DFT results

| crystal | case | functional | remark | result |
|---|---|---|---|---|
| the reaction CH2C(O)CHCO* → CHC(O)CHCO* + H* on Rh(100) | - | RPBE//rev-vdW-DF2 | - | forward barrier Ea,fwd, referenced to the adsorbed reactant 0.94 eV |
| CH3OH(ads) → CH3(ads) + OH(ads) on F-covered Ir(211), initial F coverage 12.8 atoms nm⁻² | lateral cell area: 1.09 nm² | RPBE//rev-vdW-DF2 | the barrier may be far too high, as the path may not begin at the reactant's lowest pose | forward barrier Ea,fwd, referenced to the adsorbed reactant 2.29 eV; ΔETS relative to the clean surface (gas-phase reference for both) -0.06 eV |
| the reaction SiFCH3* → SiCH3* + F* on Si-terminated Mo5Si3(110) | - | RPBE//rev-vdW-DF2 | - | forward barrier Ea,fwd, referenced to the adsorbed reactant 0.83 eV |
| reaction (Cp)* → cyclo[CCHCHCHCH]* + H* on Si-terminated HfSi(210) (axes b < c < a) | - | RPBE//rev-vdW-DF2 | - | forward barrier Ea,fwd, referenced to the adsorbed reactant 1.67 eV |
| reaction Ti(CH3)(Cp)* → Ti(Cp)* + CH3* on Si/Ti-terminated Ti5Si3(0001) | - | rev-vdW-DF2 | this method missed its lab check; the program warned about an electronic state | forward barrier Ea,fwd, referenced to the adsorbed reactant 0.61 eV |
| the reaction SiCl3F* → SiCl2F* + Cl* on Si/Ti-terminated C54-TiSi2(131) (axes a < b < c) | - | r2SCAN+rVV10//rev-vdW-DF2 | the same calculation in rev-vdW-DF2 missed its lab check | forward barrier Ea,fwd, referenced to the adsorbed reactant 0.32 eV; transition-state energy relative to the gas-phase reactant -0.48 eV |
| reaction Ni(iPr-amd)2* → Ni(CH3CH(CH3)NC(CH2)NCH(CH3)CH3)(iPr-amd)* + H* on Ni/Si-terminated NiSi(111) precovered with 3.9 I per nm² | 1.54 nm² cell, iPr-amd: N,N'-diisopropylacetamidinate | r2SCAN+rVV10//rev-vdW-DF2 | the same calculation in rev-vdW-DF2 missed its lab check on clean surfaces' barriers; the barrier may be too high, as the path starts above the reactants' lowest state | forward barrier Ea,fwd, referenced to the adsorbed reactant 1.81 eV; transition-state energy relative to the gas-phase reactant 0.24 eV |
| the reaction Si2Cl6* → SiCl2SiCl3* + Cl* on Si-terminated PtSi(011) (axes b < a < c) precovered with 5.7 Cl per nm² | 1.58 nm² cell | rev-vdW-DF2 | this method missed its lab check on clean surfaces' barriers; the surface itself rearranges; DFT didn't follow the whole path | forward barrier Ea,fwd, referenced to the adsorbed reactant 2.19 eV; transition-state energy relative to the gas-phase reactant 1.86 eV |
| reaction Al(CH3CH(CH2)CH3)Cl* → AlCl* + CH3CH(CH2)CH3* on Al/Cu-terminated η2-CuAl(001) (axes b < c < a) | - | r2SCAN+rVV10//rev-vdW-DF2 | the same calculation in rev-vdW-DF2 missed its lab check; the saddle has no imaginary mode on a rigid slab | forward barrier Ea,fwd, referenced to the adsorbed reactant 0.77 eV |
| reaction Mo(PhEt)2* → Mo(cyclo[C(CHCH3)CHCHCHCHCH])(PhEt)* + H* on Mo(321) precovered with 5.4 CO per nm² | 1.67 nm² cell, PhEt: ethylbenzene | RPBE//rev-vdW-DF2 | an adsorbate's ring lies on the surface, and has nearly left its metal; the barrier may be too low, as DFT didn't follow the whole path | forward barrier Ea,fwd, referenced to the adsorbed reactant 1.21 eV |
| the reaction Ru(acac)2(CO)* → Ru(acac)(CO)* + acac* on Al/Ru-terminated RuAl(110) | acac: acetylacetonate | r2SCAN+rVV10//rev-vdW-DF2 | the same calculation in rev-vdW-DF2 missed its lab check; the slab's lower magnetic state isn't used | forward barrier Ea,fwd, referenced to the adsorbed reactant 0.36 eV |
| surface reaction C2H5_ads → C2H4_ads + H_ads on tetragonal MoSi2(110) terminated by both Mo and Si atoms | - | RPBE//rev-vdW-DF2 | - | forward barrier Ea,fwd, referenced to the adsorbed reactant 0.74 eV |
| Ru(acac)2(CO)2* ⟶ Ru(acac)2(CO)* + CO* over Ru(0001) at a precoverage of 13.2 Al nm⁻² | 1.59 nm² cell, acac: acetylacetonate | rev-vdW-DF2 | this method missed its lab check on clean surfaces' barriers; the surface itself rearranges; the barrier may be far too high, as the path may not begin at the reactant's lowest pose; the search may have missed a lower arrangement of the layer | forward barrier Ea,fwd, referenced to the adsorbed reactant 1.56 eV |
| reaction CoCp(CO)2* → CoCp(CO)* + CO* on Si-terminated CoSi2(111) precovered with 2.0 (Cp) per nm² | lateral cell area: 1.49 nm² | r2SCAN+rVV10//rev-vdW-DF2 | the same calculation in rev-vdW-DF2 missed its lab check on clean surfaces' barriers; the layer rearranges into a higher form than its reference, and a lower one may exist; the search may have missed a lower arrangement of the layer | forward barrier Ea,fwd, referenced to the adsorbed reactant 0.77 eV; transition-state energy relative to the gas-phase reactant -0.56 eV; ΔETS relative to the clean surface (gas-phase reference for both) 0.11 eV |
| TaCl5(a) → TaCl4(a) + Cl(a) on Al-terminated Al3Ta(110) predosed to a coverage of 4.3 I atoms/nm² | lateral cell area: 1.4 nm² | RPBE//rev-vdW-DF2 | the reactant is unbound in this method, so this means little; the top lies below the separated reactants or products | forward barrier Ea,fwd, referenced to the adsorbed reactant 0.30 eV |
| surface reaction Si2H6(a) → 2 SiH3(a) on Si-terminated Mo3Si (110) precovered with 8.9 Si per square nanometre | lateral cell area: 1.35 nm² | RPBE//rev-vdW-DF2 | the reactant is unbound in this method, so this means little | forward barrier Ea,fwd, referenced to the adsorbed reactant 0.85 eV |
| reaction Ni(CH2CHCH2)(Cp)* → Ni(CH2CHCH)(Cp)* + H* on Al-terminated NiAl(100) | - | r2SCAN+rVV10//rev-vdW-DF2 | the same calculation in rev-vdW-DF2 missed its lab check; the barrier may be too low, as DFT didn't follow the whole path | forward barrier Ea,fwd, referenced to the adsorbed reactant 0.88 eV; transition-state energy relative to the gas-phase reactant -3.00 eV |
| elementary step SiHCl3* → SiCl3* + H* on δ-phase Ni2Si(100) in the b < a < c axis setting (Ni termination) with Cl pre-adsorbed at 5.7 per nm² | lateral cell area: 1.05 nm² | RPBE//rev-vdW-DF2 | the reactant is unbound in this method, so this means little | forward barrier Ea,fwd, referenced to the adsorbed reactant 0.22 eV |
| reaction AlH2(Me-amd)* → AlH(Me-amd)* + H* on Co(0001) | Me-amd: N,N'-dimethylacetamidinate | RPBE//rev-vdW-DF2 | the barrier may be too low, as DFT didn't follow the whole path; the top lies below the separated reactants or products | forward barrier Ea,fwd, referenced to the adsorbed reactant -0.21 eV; transition-state energy relative to the gas-phase reactant -0.71 eV |
| dissociation of adsorbed Hf(NH3)F4 into adsorbed Hf(NH2)F4 and H on the Hf/N-terminated HfN(100) surface | - | RPBE//rev-vdW-DF2 | - | forward barrier Ea,fwd, referenced to the adsorbed reactant 1.20 eV |
| CH2C(O)CHC(O)O(ads) → CH2C(O)CHCO(ads) + O(ads) on the Pt(111) surface | - | r2SCAN+rVV10//rev-vdW-DF2 | the same calculation in rev-vdW-DF2 missed its lab check | forward barrier Ea,fwd, referenced to the adsorbed reactant 1.21 eV |
| splitting of surface-bound ScI3 into surface-bound ScI2 and I on the Al/Sc-terminated (111) face of Al3Sc already carrying 16.4 adsorbed aluminum atoms per square nanometer | lateral cell area: 1.16 nm² | RPBE//rev-vdW-DF2 | the surface itself rearranges; the barrier may be too high, as the path starts above the reactants' lowest state; the saddle has no imaginary mode on a rigid slab; the saddle is mainly another motion than the bond's breaking | forward barrier Ea,fwd, referenced to the adsorbed reactant 0.72 eV |
| surface reaction Ta(CH3)2(NH)Cl2(a) → Ta(CH3)2NCl2(a) + H(a) on the N termination of ε-TaN(10-11) | - | r2SCAN+rVV10//rev-vdW-DF2 | the same calculation in rev-vdW-DF2 missed its lab check; the barrier may be far too high, as the path may not begin at the reactant's lowest pose | forward barrier Ea,fwd, referenced to the adsorbed reactant 1.02 eV |
| H loss from adsorbed AlH(CH3)2 to give Al(CH3)2* and H* on the Al/Ir termination of IrAl(110) after preadsorption of 9.8 F atoms nm⁻² | lateral cell area: 1.02 nm² | rev-vdW-DF2 | this method missed its lab check on clean surfaces' barriers; the surface itself rearranges; the layer rearranges into a higher form than its reference, and a lower one may exist; an adsorbed state may be short-lived; it may split as it lands; the layer has a lower arrangement that the search missed; the saddle has no imaginary mode on a rigid slab; the search may have missed a lower arrangement of the layer; may include a further rebuilding of the surface | forward barrier Ea,fwd, referenced to the adsorbed reactant 0.31 eV |